Relaxed structures from a DFT study of Mg on Al's site next to N on O's site in Al2O3 (C2/m)

They can include metastable forms and reference structures, such as a clean host or a free molecule. Learned potentials proposed many of the starting structures, and made any amorphous part.

A periodic cell (Al75MgNO113, charge +1, net moment 1 μB), relaxed in HSE06:
190
Lattice="1.3653 11.6324 -5.4461 -10.4372 5.8162 -5.4461 3.1706 7.2702 10.8922" pbc="T T T"
Al -8.406 14.538 -9.277
Al -8.437 17.449 -9.283
O -8.016 11.626 -7.565
O -7.999 14.535 -7.573
O -8.012 17.443 -7.583
Al -5.224 13.076 -7.085
Al -5.195 15.986 -7.054
O -4.282 11.628 -6.766
O -4.272 14.514 -6.785
Al -2.414 14.529 -6.487
Al -8.346 10.183 -6.418
Al -8.33 13.084 -6.439
Al -8.32 15.99 -6.448
O -0.586 11.58 -5.853
O -6.495 10.184 -5.79
O -6.487 13.079 -5.804
O -6.495 15.996 -5.812
O -6.484 18.903 -5.803
O -2.583 13.021 -5.218
O -8.477 8.711 -5.068
O -2.591 10.161 -5.094
O -8.484 11.635 -5.075
O -8.486 14.542 -5.083
O -2.658 15.945 -5.119
Al -0.773 12.965 -4.561
Al -0.752 10.119 -4.475
Al -6.68 14.554 -4.457
Al -6.654 5.819 -4.44
Al -6.647 8.73 -4.443
Al -6.665 11.639 -4.448
Al -6.65 17.454 -4.445
Al -6.649 20.355 -4.447
O -4.805 8.748 -4.12
O 1.087 10.167 -4.132
O -4.787 11.667 -4.06
Al -3.896 13.139 -4.097
O 1.027 13.1 -4.073
O -4.849 14.571 -4.129
O -4.819 17.47 -4.111
Al -3.888 7.275 -3.851
Al -3.852 10.19 -3.816
Al -3.885 16.023 -3.836
O -1.069 11.555 -3.351
O -6.961 4.362 -3.316
O -6.953 7.279 -3.31
O -1.08 8.699 -3.316
O -6.954 10.195 -3.309
O -6.97 13.093 -3.316
O -6.966 15.999 -3.311
O -6.98 18.908 -3.313
O -6.951 21.817 -3.322
N -1.617 14.02 -2.95
O -2.873 13.589 -2.613
O -3.458 4.352 -2.146
O -3.506 7.273 -2.149
O -3.486 10.195 -2.091
O -3.48 16.066 -2.111
O -3.486 18.943 -2.119
Al -0.675 2.893 -1.593
Al -0.669 5.83 -1.621
Al -6.555 7.274 -1.604
Al -0.668 8.716 -1.611
Al -6.547 10.192 -1.613
Al -0.656 11.612 -1.644
Al -6.555 13.097 -1.621
Al -6.541 15.995 -1.616
Al -0.683 17.463 -1.615
Al -6.569 18.907 -1.609
Al -6.569 21.809 -1.61
O -5.563 11.662 -1.355
O -5.55 14.526 -1.38
Al -0.639 14.51 -1.386
O 0.257 15.982 -1.36
O 0.24 4.362 -1.291
O -5.631 5.813 -1.328
O 0.282 7.275 -1.329
O -5.625 8.738 -1.311
O 0.273 10.169 -1.326
O 0.297 13.055 -1.295
O -5.627 17.456 -1.312
O -5.634 20.361 -1.316
Al -3.793 5.806 -1.007
Al -3.788 8.672 -0.995
Al 2.144 13.07 -0.987
Al -3.789 17.517 -0.988
Al -3.794 20.377 -0.978
Al -3.778 14.701 -0.912
Al -3.828 11.463 -0.803
O -1.974 2.794 -0.356
O -1.984 5.933 -0.438
O -1.965 8.755 -0.364
O -7.838 10.194 -0.37
O -1.991 11.677 -0.423
O -7.835 13.09 -0.379
O -1.993 14.567 -0.272
O -1.962 17.452 -0.343
O -3.952 13.082 0.252
O -3.965 7.289 0.356
O -3.952 10.147 0.434
O 1.964 11.633 0.365
O 1.956 14.552 0.366
O -3.959 16.022 0.403
O -3.95 18.911 0.373
O -3.946 21.816 0.369
Mg -2.094 4.439 0.899
Al -2.127 7.263 1.002
Al -2.09 10.146 1.026
Al -8.01 11.631 0.983
Al -2.11 13.094 1.018
Al -2.115 18.907 0.992
Al -2.124 16.019 1.055
O -0.276 7.26 1.32
O -6.186 8.722 1.331
O -0.269 10.187 1.309
O -6.151 11.634 1.291
O -0.273 13.097 1.312
O -6.153 14.544 1.29
O -0.277 15.978 1.312
O -6.181 17.459 1.329
O -0.28 18.894 1.316
O -6.178 20.359 1.325
O -0.223 4.331 1.4
Al 0.684 2.891 1.633
Al 0.66 5.804 1.623
Al -5.232 7.278 1.619
Al 0.653 8.716 1.604
Al 0.672 11.637 1.606
Al -5.23 13.093 1.593
Al 0.682 14.541 1.63
Al -5.263 16.011 1.642
Al 0.658 17.441 1.588
Al -5.244 18.909 1.621
Al -5.272 10.166 1.657
O -2.416 8.73 2.138
O -2.433 11.637 2.109
O -2.437 17.459 2.15
O -2.442 20.355 2.112
O -2.503 5.909 2.171
O -2.469 14.53 2.153
O 1.087 2.887 3.339
O 1.076 5.822 3.327
O 1.062 8.724 3.305
O -4.837 10.19 3.336
O 1.063 11.632 3.311
O -4.84 13.091 3.302
O 1.065 14.533 3.326
O -4.854 16.003 3.338
O 1.05 17.419 3.294
O 1.071 20.338 3.259
Al -2.024 8.714 3.843
Al -2.036 11.626 3.832
Al -2.037 14.526 3.853
Al -2.041 17.44 3.855
O -1.084 7.267 4.145
O -1.093 10.177 4.112
O -6.986 11.625 4.114
O -1.094 13.075 4.113
O -6.99 14.531 4.137
O -1.105 15.983 4.119
Al 0.767 4.363 4.438
Al 0.753 7.273 4.442
Al 0.755 10.175 4.438
Al 0.743 18.877 4.374
Al -5.155 11.642 4.46
Al 0.748 13.076 4.454
Al -5.152 14.542 4.461
Al 0.733 15.98 4.456
O -3.322 8.727 5.081
O 2.601 10.162 5.07
O -3.33 11.642 5.076
O 2.576 13.08 5.08
O -3.325 14.538 5.092
O 2.573 15.982 5.078
O 0.596 5.81 5.805
O 0.603 8.721 5.795
O 0.598 11.617 5.804
O -5.326 13.096 5.817
O 0.581 14.53 5.805
Al 2.427 8.727 6.432
Al -3.481 10.184 6.436
Al 2.423 11.628 6.443
Al 2.417 14.521 6.439
O -1.642 10.18 6.75
O -1.64 13.084 6.756
Al -0.709 8.722 7.015
Al -0.702 11.631 7.042
O 2.134 7.267 7.555
O 2.132 10.168 7.578
O 2.106 13.078 7.567
Al 2.528 7.261 9.258

A periodic cell (Al75MgNO113), relaxed in HSE06:
190
Lattice="1.3653 11.6324 -5.4461 -10.4372 5.8162 -5.4461 3.1706 7.2702 10.8922" pbc="T T T"
Al -8.405 17.428 -9.285
O -8.092 11.589 -7.555
O -8.002 14.536 -7.574
O -8.004 17.449 -7.579
Al -5.187 13.076 -7.068
Al -5.205 15.994 -7.061
O -4.254 11.623 -6.774
O -4.278 14.534 -6.797
Al -8.205 10.175 -6.378
Al -8.305 13.096 -6.435
Al -2.449 14.541 -6.442
Al -8.319 16 -6.436
O -6.439 10.169 -5.822
O -0.594 11.598 -5.816
O -6.474 13.09 -5.825
O -6.493 16 -5.809
O -6.51 18.926 -5.83
O -2.709 15.999 -5.155
O -8.398 8.684 -5.1
O -2.575 10.153 -5.082
O -8.397 11.668 -5.095
O -2.609 13.044 -5.085
O -8.471 14.547 -5.075
Al -6.647 5.804 -4.457
Al -0.743 10.163 -4.452
Al -6.662 20.365 -4.465
Al -6.61 8.709 -4.446
Al -6.608 11.651 -4.44
Al -0.771 13.075 -4.443
Al -6.648 14.549 -4.449
Al -6.663 17.457 -4.449
O -4.793 8.724 -4.139
O 1.1 10.161 -4.127
O -4.797 11.63 -4.118
O 1.101 13.057 -4.143
O -4.824 14.534 -4.115
O -4.838 17.468 -4.117
Al -3.904 16.004 -3.851
Al -3.879 7.262 -3.839
Al -3.859 10.177 -3.833
Al -3.869 13.092 -3.827
O -6.971 4.354 -3.325
O -6.956 7.268 -3.328
O -1.049 8.705 -3.305
O -6.949 10.18 -3.334
O -1.057 11.596 -3.317
O -6.96 13.092 -3.313
O -1.098 14.421 -3.266
O -6.971 16 -3.31
O -6.983 18.916 -3.319
O -6.979 21.819 -3.327
O -3.471 4.364 -2.142
O -3.513 7.285 -2.139
O -3.482 10.183 -2.126
O -3.496 13.086 -2.118
O -3.495 15.999 -2.137
O -3.505 18.911 -2.123
Al -6.571 7.281 -1.618
Al -0.661 8.74 -1.595
Al -6.569 10.188 -1.622
Al -0.661 11.635 -1.613
Al -6.56 13.094 -1.608
Al -0.667 14.523 -1.606
Al -6.572 15.998 -1.604
Al -0.666 17.477 -1.606
Al -6.572 18.906 -1.612
Al -6.569 21.808 -1.62
Al -0.722 2.837 -1.535
Al -0.724 5.887 -1.533
O 0.264 16 -1.378
O -5.654 5.826 -1.343
O 0.285 7.284 -1.295
O -5.644 8.737 -1.328
O 0.284 10.184 -1.317
O -5.636 11.637 -1.32
O 0.281 13.077 -1.295
O -5.636 14.548 -1.309
O -5.642 17.452 -1.312
O -5.638 20.358 -1.32
Al -3.821 5.819 -0.993
Al -3.8 8.728 -0.991
Al -3.793 11.634 -0.991
Al 2.106 13.093 -1.011
Al -3.79 14.544 -0.999
Al -3.794 17.449 -1.003
Al -3.794 20.357 -0.998
O 0.149 4.363 -0.76
O -2.034 2.776 -0.408
O -2.038 5.955 -0.407
O -1.964 8.759 -0.367
O -7.876 10.188 -0.391
O -1.955 11.645 -0.367
O -7.869 13.081 -0.377
O -1.959 14.546 -0.356
O -1.963 17.448 -0.359
O 1.947 14.554 0.343
O -3.987 7.32 0.365
O -3.954 10.199 0.365
O 1.96 11.638 0.37
O -3.947 13.091 0.37
O -3.951 15.994 0.369
O -3.951 18.896 0.372
O -3.944 21.804 0.361
N -0.123 4.364 0.779
Mg -2.203 4.366 1.005
Al -2.141 7.289 1.004
Al -2.114 10.195 0.989
Al -8.022 11.637 0.983
Al -2.114 13.093 0.993
Al -2.115 15.992 0.988
Al -2.121 18.892 0.987
O -0.264 7.305 1.308
O -6.197 8.737 1.322
O -0.267 10.201 1.326
O -6.186 11.633 1.317
O -0.27 13.097 1.337
O -6.176 14.533 1.327
O -0.268 15.994 1.31
O -6.175 17.442 1.336
O -0.284 18.891 1.317
O -6.164 20.35 1.33
Al 0.705 2.863 1.535
Al 0.704 5.866 1.536
Al -5.257 7.283 1.614
Al 0.665 8.751 1.615
Al -5.246 10.18 1.605
Al 0.671 11.647 1.621
Al -5.24 13.079 1.606
Al 0.673 14.545 1.612
Al -5.245 15.989 1.607
Al 0.666 17.448 1.604
Al -5.242 18.893 1.611
Al -5.229 21.802 1.612
O -2.424 8.764 2.128
O -2.425 11.646 2.13
O -2.433 14.547 2.135
O -2.434 17.437 2.135
O -2.444 20.339 2.124
O -2.463 5.943 2.181
O 1.014 2.934 3.259
O 1.016 5.8 3.261
O 1.07 8.732 3.324
O -4.846 10.177 3.311
O 1.08 11.631 3.332
O -4.84 13.085 3.311
O 1.079 14.534 3.322
O -4.925 16.03 3.334
O 1.064 17.44 3.311
O 1.032 20.342 3.301
Al -2.027 8.731 3.83
Al -2.022 11.629 3.833
Al -2.002 14.524 3.83
Al -1.979 17.432 3.823
O -1.083 10.181 4.131
O -6.989 11.622 4.12
O -1.072 13.073 4.126
O -6.983 14.523 4.145
O -1.064 15.973 4.12
O -1.081 7.293 4.153
Al 0.733 4.367 4.425
Al 0.746 7.27 4.437
Al -5.149 11.625 4.445
Al -5.134 14.525 4.45
Al 0.751 10.178 4.467
Al 0.761 13.082 4.465
Al 0.769 15.99 4.456
Al 0.753 18.902 4.451
O -3.327 8.72 5.074
O 2.584 10.176 5.109
O -3.322 11.625 5.071
O 2.588 13.081 5.108
O -3.3 14.524 5.058
O 2.587 15.981 5.085
O 0.585 5.822 5.79
O 0.603 8.742 5.837
O 0.605 11.628 5.838
O -5.302 13.078 5.808
O 0.61 14.513 5.835
Al -3.485 10.169 6.436
Al 2.425 8.729 6.458
Al 2.431 11.628 6.456
Al 2.438 14.529 6.46
O -1.65 10.173 6.757
O -1.642 13.079 6.754
Al -0.721 8.717 7.049
Al -0.714 11.624 7.057
O 2.111 7.274 7.579
O 2.178 10.212 7.641
O 2.182 13.046 7.642
Al 2.508 7.253 9.289

A periodic cell (Al75MgNO113, charge -1, net moment 1 μB), relaxed in HSE06:
190
Lattice="1.3653 11.6324 -5.4461 -10.4372 5.8162 -5.4461 3.1706 7.2702 10.8922" pbc="T T T"
Al -8.402 14.527 -9.277
Al -8.405 17.422 -9.275
O -8.012 11.623 -7.575
O -7.996 14.536 -7.574
O -7.996 17.435 -7.568
Al -5.194 13.077 -7.067
Al -5.191 15.993 -7.058
O -4.275 11.615 -6.774
O -4.27 14.529 -6.795
Al -8.327 10.177 -6.43
Al -8.315 13.084 -6.44
Al -2.423 14.54 -6.443
Al -8.315 15.988 -6.435
O -6.491 10.173 -5.817
O -0.596 11.597 -5.813
O -6.481 13.092 -5.817
O -6.483 15.995 -5.807
O -6.489 18.9 -5.799
O -2.69 15.995 -5.163
O -8.449 8.689 -5.098
O -2.589 10.157 -5.08
O -8.447 11.665 -5.096
O -2.607 13.042 -5.095
O -8.471 14.553 -5.077
Al -6.651 5.81 -4.455
Al -6.645 8.723 -4.462
Al -0.749 10.167 -4.453
Al -6.639 11.638 -4.459
Al -6.643 14.543 -4.452
Al -0.756 13.086 -4.448
Al -6.642 17.453 -4.445
Al -6.651 20.36 -4.446
O -4.816 8.727 -4.14
O 1.098 10.156 -4.123
O -4.813 11.632 -4.122
O 1.107 13.052 -4.112
O -4.816 14.532 -4.116
O -4.815 17.459 -4.113
Al -3.879 15.995 -3.854
Al -3.889 7.27 -3.844
Al -3.879 10.178 -3.836
Al -3.865 13.086 -3.832
O -6.963 4.356 -3.322
O -6.968 7.271 -3.326
O -1.059 8.713 -3.313
O -6.97 10.181 -3.327
O -1.059 11.596 -3.32
O -6.97 13.089 -3.317
O -1.165 14.395 -3.256
O -6.961 15.998 -3.313
O -6.969 18.908 -3.309
O -6.966 21.814 -3.31
O -3.465 4.362 -2.15
O -3.513 7.288 -2.146
O -3.495 10.181 -2.13
O -3.513 13.075 -2.117
O -3.497 15.994 -2.135
O -3.509 18.915 -2.119
Al -0.676 2.896 -1.583
Al -0.676 5.83 -1.584
Al -6.573 7.277 -1.615
Al -0.661 8.724 -1.604
Al -6.583 10.184 -1.617
Al -0.657 11.632 -1.618
Al -6.573 13.091 -1.608
Al -0.664 14.52 -1.617
Al -6.567 15.998 -1.606
Al -0.665 17.469 -1.619
Al -6.563 18.907 -1.605
Al -6.567 21.815 -1.604
O 0.276 15.995 -1.37
O 0.251 4.363 -1.256
O -5.642 5.827 -1.347
O 0.289 7.277 -1.323
O -5.65 8.736 -1.327
O 0.282 10.177 -1.32
O -5.649 11.634 -1.316
O 0.289 13.074 -1.295
O -5.639 14.543 -1.314
O -5.636 17.451 -1.311
O -5.636 20.363 -1.312
Al -3.791 5.816 -0.997
Al -3.801 8.723 -0.996
Al -3.803 11.63 -0.992
Al 2.119 13.075 -0.979
Al -3.792 14.539 -1.003
Al -3.789 17.448 -1.005
Al -3.793 20.358 -0.994
O -1.993 2.786 -0.417
O -1.994 5.938 -0.418
O -1.961 8.759 -0.373
O -7.863 10.183 -0.357
O -1.957 11.642 -0.373
O -1.957 14.541 -0.362
O -1.959 17.445 -0.365
O -7.857 13.099 -0.35
O -3.974 7.315 0.349
O -3.956 10.197 0.363
O 1.965 11.634 0.375
O -3.949 13.088 0.37
O 1.956 14.546 0.376
O -3.949 15.992 0.363
O -3.947 18.899 0.369
O -3.943 21.803 0.365
Mg -2.176 4.363 1.019
Al -2.12 7.271 0.994
Al -2.113 10.188 0.981
Al -8.021 11.636 1.002
Al -2.116 13.09 0.986
Al -2.117 15.991 0.984
Al -2.119 18.893 0.986
N -0.194 4.363 1.338
O -0.256 7.305 1.333
O -6.181 8.728 1.329
O -0.267 10.2 1.321
O -6.18 11.634 1.328
O -0.274 13.094 1.329
O -6.173 14.539 1.326
O -0.274 15.994 1.308
O -6.174 17.445 1.328
O -0.283 18.895 1.314
O -6.17 20.349 1.323
Al 0.723 2.854 1.628
Al 0.725 5.871 1.629
Al -5.232 7.274 1.612
Al 0.669 8.751 1.616
Al -5.243 10.18 1.609
Al 0.668 11.646 1.614
Al -5.24 13.085 1.612
Al 0.662 14.546 1.614
Al -5.238 15.992 1.61
Al 0.656 17.448 1.613
Al -5.238 18.896 1.613
O -2.425 8.761 2.12
O -2.426 11.641 2.123
O -2.429 14.541 2.126
O -2.432 17.439 2.124
O -2.43 20.347 2.119
O -2.531 5.963 2.188
O 1.094 2.882 3.347
O 1.094 5.845 3.348
O 1.075 8.74 3.325
O -4.847 10.18 3.316
O 1.069 11.638 3.321
O -4.835 13.083 3.316
O 1.059 14.541 3.32
O -4.844 15.999 3.315
O 1.051 17.439 3.318
O 1.027 20.336 3.301
Al -2.025 8.722 3.821
Al -2.027 11.627 3.828
Al -2.024 14.529 3.828
Al -2.034 17.436 3.828
O -1.077 7.283 4.147
O -1.087 10.178 4.122
O -6.992 11.633 4.128
O -1.087 13.078 4.12
O -6.98 14.534 4.125
O -1.095 15.984 4.118
Al 0.751 4.364 4.444
Al -5.147 14.537 4.448
Al 0.752 7.285 4.467
Al 0.752 10.185 4.458
Al -5.152 11.631 4.451
Al 0.752 13.087 4.457
Al 0.745 15.993 4.458
Al 0.74 18.902 4.454
O -3.323 8.72 5.069
O 2.58 10.184 5.09
O -3.321 11.624 5.072
O 2.58 13.088 5.086
O -3.313 14.523 5.07
O 2.576 15.985 5.084
O 0.588 5.818 5.823
O 0.593 8.732 5.823
O 0.593 11.632 5.814
O -5.305 13.07 5.813
O 0.588 14.532 5.815
Al -3.479 10.172 6.435
Al 2.424 8.728 6.456
Al 2.423 11.631 6.455
Al 2.423 14.533 6.451
O -1.643 10.176 6.752
O -1.644 13.082 6.752
Al -0.718 8.719 7.049
Al -0.708 11.629 7.051
O 2.108 7.272 7.586
O 2.126 10.181 7.589
O 2.127 13.081 7.586
Al 2.506 7.272 9.294

A periodic cell (Al75MgNO113, charge +1, net moment 1 μB), relaxed in DD-r2SCAN (33.2% exact exchange):
190
Lattice="1.3586 11.5454 -5.41 -10.3475 5.7727 -5.41 3.1359 7.2159 10.82" pbc="T T T"
Al -8.326 14.43 -9.215
Al -8.356 17.32 -9.22
O -7.939 11.539 -7.515
O -7.921 14.428 -7.523
O -7.935 17.314 -7.532
Al -5.177 12.98 -7.037
Al -5.149 15.868 -7.007
O -4.239 11.541 -6.723
O -4.23 14.407 -6.741
Al -8.27 10.107 -6.375
Al -8.253 12.986 -6.396
Al -2.389 14.422 -6.439
Al -8.244 15.871 -6.404
O -0.575 11.494 -5.811
O -6.427 12.982 -5.763
O -6.435 15.878 -5.771
O -6.424 18.763 -5.762
O -6.435 10.108 -5.75
O -2.56 12.925 -5.176
O -2.566 10.087 -5.062
O -8.412 14.434 -5.051
O -2.631 15.827 -5.084
O -8.404 8.646 -5.037
O -8.411 11.549 -5.043
Al -0.762 12.867 -4.533
Al -6.596 5.776 -4.411
Al -6.59 8.665 -4.413
Al -0.742 10.045 -4.444
Al -6.607 11.553 -4.419
Al -6.621 14.447 -4.427
Al -6.592 17.325 -4.416
Al -6.591 20.204 -4.418
O -4.762 8.683 -4.09
O 1.082 10.093 -4.102
Al -3.86 13.04 -4.054
O -4.805 14.463 -4.101
O -4.777 17.342 -4.083
O -4.747 11.578 -4.034
O 1.022 13.002 -4.043
Al -3.849 7.221 -3.825
Al -3.814 10.114 -3.791
Al -3.848 15.905 -3.811
O -6.905 4.33 -3.294
O -6.897 7.225 -3.286
O -1.071 8.636 -3.293
O -6.899 10.119 -3.287
O -1.06 11.474 -3.326
O -6.913 12.996 -3.294
O -6.91 15.881 -3.289
O -6.923 18.768 -3.29
O -6.895 21.655 -3.299
N -1.612 13.921 -2.92
O -2.86 13.471 -2.571
O -3.422 4.32 -2.13
O -3.469 7.221 -2.135
O -3.449 10.121 -2.079
O -3.441 15.946 -2.1
O -3.45 18.801 -2.105
Al -0.671 2.872 -1.581
Al -0.663 5.787 -1.61
Al -6.501 7.221 -1.593
Al -0.662 8.65 -1.599
Al -6.494 10.117 -1.602
Al -0.65 11.524 -1.631
Al -6.502 13 -1.61
Al -6.488 15.876 -1.604
Al -0.676 17.335 -1.604
Al -6.516 18.765 -1.598
Al -6.516 21.646 -1.599
O -5.502 14.418 -1.374
Al -0.626 14.406 -1.369
O 0.261 15.867 -1.35
O 0.242 4.329 -1.284
O -5.581 5.771 -1.321
O 0.283 7.221 -1.321
O -5.575 8.674 -1.304
O 0.275 10.093 -1.318
O -5.515 11.576 -1.349
O 0.297 12.958 -1.289
O -5.577 17.326 -1.306
O -5.585 20.209 -1.309
Al -3.758 5.764 -0.998
Al -3.753 8.61 -0.988
Al 2.13 12.974 -0.98
Al -3.754 17.384 -0.981
Al -3.759 20.225 -0.971
Al -3.74 14.585 -0.915
Al -3.79 11.383 -0.804
O -1.963 5.888 -0.431
O -1.946 8.69 -0.36
O -7.771 10.119 -0.366
O -1.969 11.588 -0.414
O -7.768 12.993 -0.373
O -1.956 2.773 -0.348
O -1.971 14.459 -0.267
O -1.941 17.323 -0.339
O -3.917 12.985 0.249
O -3.933 7.236 0.352
O -3.919 10.073 0.425
O 1.947 11.547 0.361
O 1.939 14.444 0.361
O -3.926 15.901 0.393
O -3.918 18.77 0.369
O -3.914 21.654 0.365
Mg -2.077 4.408 0.894
Al -2.109 7.21 0.994
Al -2.074 10.073 1.018
Al -7.944 11.545 0.976
Al -2.093 12.997 1.012
Al -2.108 15.899 1.047
Al -2.098 18.767 0.986
O -0.274 7.209 1.313
O -6.135 8.658 1.325
O -0.267 10.112 1.304
O -6.1 11.549 1.285
O -0.27 13.001 1.306
O -6.103 14.436 1.284
O -0.275 15.859 1.306
O -6.13 17.329 1.322
O -0.278 18.754 1.31
O -6.128 20.208 1.318
O -0.222 4.3 1.393
Al 0.68 2.87 1.622
Al 0.657 5.763 1.613
Al -5.186 7.225 1.609
Al 0.652 8.653 1.594
Al -5.223 10.091 1.645
Al 0.669 11.551 1.597
Al -5.182 12.996 1.582
Al 0.681 14.433 1.622
Al -5.215 15.891 1.629
Al 0.656 17.312 1.578
Al -5.197 18.769 1.61
O -2.402 8.667 2.124
O -2.418 11.551 2.096
O -2.454 14.423 2.14
O -2.422 17.329 2.135
O -2.427 20.204 2.099
O -2.486 5.865 2.157
O 1.064 20.187 3.242
O 1.08 2.866 3.317
O 1.071 5.78 3.304
O 1.057 8.661 3.284
O -4.794 10.114 3.313
O 1.057 11.546 3.29
O -4.798 12.994 3.28
O 1.06 14.426 3.306
O -4.811 15.884 3.314
O 1.044 17.29 3.273
Al -2.012 8.651 3.817
Al -2.024 11.54 3.807
Al -2.025 14.419 3.828
Al -2.03 17.311 3.829
O -1.076 7.215 4.116
O -1.085 10.103 4.084
O -6.931 11.538 4.086
O -1.086 12.979 4.085
O -6.935 14.423 4.109
O -1.096 15.865 4.09
Al 0.733 18.737 4.35
Al 0.761 4.333 4.409
Al 0.747 7.22 4.414
Al 0.747 10.1 4.41
Al -5.114 11.556 4.43
Al 0.741 12.979 4.427
Al -5.111 14.434 4.432
Al 0.727 15.862 4.427
O -3.296 8.663 5.05
O 2.578 10.087 5.039
O -3.304 11.556 5.045
O 2.554 12.983 5.05
O 2.55 15.863 5.047
O -3.3 14.43 5.06
O 0.587 5.768 5.765
O 0.594 8.657 5.757
O 0.589 11.531 5.765
O -5.288 12.999 5.777
O 0.572 14.423 5.766
Al 2.403 8.663 6.39
Al -3.457 10.109 6.394
Al 2.398 11.541 6.4
Al 2.393 14.413 6.397
O -1.633 10.105 6.708
O -1.632 12.986 6.714
Al -0.704 8.657 6.972
Al -0.698 11.545 6.997
O 2.107 7.213 7.507
O 2.105 10.093 7.529
O 2.08 12.981 7.518
Al 2.498 7.207 9.197

A periodic cell (Al75MgNO113), relaxed in DD-r2SCAN (33.2% exact exchange):
190
Lattice="1.3586 11.5454 -5.41 -10.3475 5.7727 -5.41 3.1359 7.2159 10.82" pbc="T T T"
Al -8.328 17.298 -9.224
O -8.018 11.504 -7.505
O -7.929 14.429 -7.524
O -7.929 17.32 -7.529
Al -5.143 12.979 -7.022
Al -5.161 15.875 -7.015
O -4.238 14.426 -6.754
O -4.214 11.537 -6.732
Al -8.233 13 -6.393
Al -2.423 14.433 -6.399
Al -8.246 15.882 -6.394
Al -8.139 10.1 -6.336
O -6.384 10.094 -5.782
O -0.584 11.513 -5.776
O -6.417 12.993 -5.785
O -6.436 15.882 -5.769
O -6.452 18.785 -5.789
O -8.329 8.62 -5.068
O -2.552 10.078 -5.051
O -8.327 11.583 -5.063
O -2.587 12.948 -5.055
O -2.685 15.881 -5.123
O -8.401 14.439 -5.044
Al -6.592 5.762 -4.429
Al -6.555 8.645 -4.419
Al -0.737 10.088 -4.424
Al -6.554 11.565 -4.412
Al -0.763 12.979 -4.416
Al -6.592 14.441 -4.421
Al -6.607 17.328 -4.421
Al -6.606 20.214 -4.436
O -4.753 8.66 -4.11
O 1.091 10.085 -4.098
O -4.756 11.544 -4.09
O 1.093 12.96 -4.114
O -4.783 14.426 -4.087
O -4.797 17.338 -4.089
Al -3.843 7.209 -3.814
Al -3.822 10.102 -3.808
Al -3.832 12.995 -3.803
Al -3.866 15.885 -3.825
O -6.918 4.323 -3.303
O -6.903 7.215 -3.306
O -1.044 8.641 -3.283
O -6.896 10.105 -3.312
O -1.053 11.511 -3.296
O -6.906 12.995 -3.292
O -6.917 15.881 -3.289
O -6.929 18.775 -3.297
O -6.925 21.657 -3.305
O -1.092 14.315 -3.246
O -3.438 4.332 -2.129
O -3.479 7.231 -2.126
O -3.448 10.108 -2.113
O -3.463 12.989 -2.105
O -3.462 15.88 -2.123
O -3.471 18.77 -2.11
Al -6.52 7.228 -1.607
Al -0.659 8.675 -1.585
Al -6.518 10.113 -1.612
Al -0.659 11.549 -1.603
Al -6.51 12.997 -1.598
Al -0.665 14.417 -1.597
Al -6.522 15.88 -1.594
Al -0.664 17.346 -1.596
Al -6.521 18.765 -1.602
Al -6.518 21.646 -1.609
Al -0.715 2.821 -1.526
Al -0.718 5.84 -1.524
O 0.262 15.882 -1.37
O -5.608 5.784 -1.337
O 0.283 7.23 -1.288
O -5.597 8.673 -1.322
O 0.281 10.109 -1.31
O -5.59 11.552 -1.314
O 0.279 12.98 -1.29
O -5.59 14.441 -1.303
O -5.596 17.323 -1.306
O -5.591 20.207 -1.314
Al -3.789 5.777 -0.986
Al -3.769 8.664 -0.985
Al -3.762 11.548 -0.985
Al 2.089 12.996 -1.004
Al -3.759 14.436 -0.993
Al -3.763 17.32 -0.996
Al -3.763 20.206 -0.991
O 0.149 4.331 -0.758
O -2.016 2.758 -0.404
O -2.02 5.909 -0.403
O -1.948 8.694 -0.363
O -7.811 10.113 -0.387
O -1.94 11.558 -0.363
O -7.804 12.984 -0.372
O -1.943 14.438 -0.352
O -1.947 17.318 -0.356
O 1.928 14.446 0.338
O -3.957 7.266 0.36
O -3.925 10.124 0.36
O 1.94 11.553 0.364
O -3.918 12.994 0.364
O -3.921 15.875 0.364
O -3.922 18.756 0.367
O -3.915 21.642 0.356
N -0.121 4.332 0.778
Mg -2.189 4.334 0.994
Al -2.127 7.234 0.995
Al -2.101 10.119 0.981
Al -7.96 11.551 0.976
Al -2.101 12.996 0.986
Al -2.102 15.873 0.98
Al -2.107 18.752 0.98
O -0.266 7.252 1.301
O -6.15 8.672 1.314
O -0.269 10.127 1.318
O -6.138 11.547 1.31
O -0.272 13 1.329
O -6.128 14.425 1.319
O -0.27 15.875 1.303
O -6.128 17.313 1.327
O -0.285 18.751 1.309
O -6.117 20.199 1.322
Al 0.701 2.839 1.527
Al 0.7 5.827 1.528
Al -5.213 7.228 1.603
Al 0.66 8.688 1.604
Al -5.203 10.105 1.593
Al 0.665 11.561 1.61
Al -5.197 12.982 1.594
Al 0.667 14.438 1.601
Al -5.202 15.87 1.595
Al 0.66 17.319 1.593
Al -5.199 18.752 1.6
Al -5.186 21.64 1.6
O -2.413 8.699 2.114
O -2.414 11.56 2.116
O -2.421 14.439 2.12
O -2.422 17.308 2.12
O -2.432 20.188 2.11
O -2.45 5.898 2.165
O 1.007 2.912 3.238
O 1.008 5.758 3.24
O 1.061 8.668 3.301
O -4.807 10.102 3.288
O 1.071 11.545 3.308
O -4.801 12.988 3.288
O 1.069 14.426 3.299
O -4.886 15.912 3.31
O 1.056 17.31 3.288
O 1.024 20.191 3.277
Al -2.019 8.666 3.804
Al -2.013 11.543 3.807
Al -1.993 14.417 3.804
Al -1.972 17.302 3.798
O -1.077 7.238 4.122
O -1.079 10.106 4.102
O -6.936 11.536 4.09
O -1.068 12.976 4.097
O -6.93 14.416 4.116
O -1.06 15.855 4.09
Al 0.724 4.335 4.397
Al 0.735 7.217 4.409
Al 0.741 10.103 4.437
Al -5.111 11.539 4.416
Al 0.75 12.985 4.435
Al -5.097 14.417 4.42
Al 0.758 15.871 4.426
Al 0.743 18.762 4.421
O -3.304 8.655 5.042
O -3.299 11.539 5.039
O -3.277 14.417 5.026
O 2.558 10.101 5.076
O 2.563 12.984 5.075
O 2.561 15.862 5.053
O 0.572 5.779 5.75
O 0.59 8.677 5.795
O 0.592 11.542 5.796
O -5.266 12.981 5.767
O 0.597 14.406 5.793
Al 2.398 8.665 6.415
Al -3.465 10.094 6.392
Al 2.404 11.542 6.412
Al 2.41 14.421 6.417
O -1.645 10.098 6.713
O -1.637 12.983 6.71
Al -0.72 8.652 7.002
Al -0.713 11.538 7.01
O 2.082 7.221 7.529
O 2.149 10.136 7.59
O 2.153 12.95 7.591
Al 2.476 7.201 9.227
